DFT results

## MnNa2N2 (Ibam)
PBEsol results
theoretical density: 3.40 g/cm^3
decomposition energy (negative if stable): -10 meV/atom
DOS at E_F: 0.29 per eV per atom

## ZrB3 (P-6m2)
r2SCAN results
theoretical density: 5.36 g/cm^3
decomposition energy (negative if stable): 72 meV/atom
cohesive energy of the solid: 6.79 eV/atom
DOS at E_F: 0.09 per eV per atom

## Mg2HfVN4 (I-4m2)
r2SCAN results
theoretical density: 6.75 g/cm^3
decomposition energy (negative if stable): 99 meV/atom
cohesive energy of the solid: 5.55 eV/atom

## Ti2AlAgO6 (Immm)
r2SCAN results
theoretical density: 4.00 g/cm^3
cohesive energy of the solid: 6.10 eV/atom

## IrCoO3 (R3c)
r2SCAN+U results
theoretical density: 9.45 g/cm^3
decomposition energy (negative if stable): 123 meV/atom
DOS at E_F: 0.25 per eV per atom

## Zn3Mn4Ba3As4Te4 (I-4m2)
r2SCAN+rVV10 results
theoretical density: 5.77 g/cm^3
decomposition energy (negative if stable): 31 meV/atom
cohesive energy of the solid: 3.60 eV/atom

## SnGaAgO2 (P1)
r2SCAN+rVV10 results
theoretical density: 7.56 g/cm^3
decomposition energy (negative if stable): 61 meV/atom

## CN2S2Cl2 (P21/m)
r2SCAN+rVV10 results
theoretical density: 2.26 g/cm^3
decomposition energy (negative if stable): 226 meV/atom
cohesive energy of the solid: 3.65 eV/atom

## Al3MnTi4 (P4/mmm), spin polarization neglected
r2SCAN results
theoretical density: 4.47 g/cm^3
cohesive energy of the solid: 4.39 eV/atom
DOS at E_F: 0.903 per eV per atom

## V3BC2 (C2), spin polarization neglected
r2SCAN results
theoretical density: 5.57 g/cm^3
cohesive energy of the solid: 6.57 eV/atom
DOS at E_F: 0.493 per eV per atom

## Ni5N (I4/m)
r2SCAN results
theoretical density: 8.54 g/cm^3
decomposition energy (negative if stable): 73 meV/atom
cohesive energy of the solid: 4.61 eV/atom
DOS at E_F: 0.95 per eV per atom

## ZrMnSe3 (Fddd)
r2SCAN+rVV10 results
theoretical density: 5.41 g/cm^3
decomposition energy (negative if stable): 47 meV/atom
cohesive energy of the solid: 4.78 eV/atom

## AgTaBa (P-3m1)
r2SCAN results
theoretical density: 7.08 g/cm^3
decomposition energy (negative if stable): 71 meV/atom
cohesive energy of the solid: 4.40 eV/atom
DOS at E_F: 0.76 per eV per atom

## AgZr2Si (P-1)
r2SCAN results
theoretical density: 6.97 g/cm^3
decomposition energy (negative if stable): 49 meV/atom
cohesive energy of the solid: 5.30 eV/atom
DOS at E_F: 0.46 per eV per atom

## Ru2ZrO6 (P4_2/mnm)
r2SCAN results
theoretical density: 6.32 g/cm^3
decomposition energy (negative if stable): 88 meV/atom
cohesive energy of the solid: 5.88 eV/atom

## ZrZn2GeN4 (Cm)
r2SCAN results
theoretical density: 6.14 g/cm^3
decomposition energy (negative if stable): 34 meV/atom
cohesive energy of the solid: 4.65 eV/atom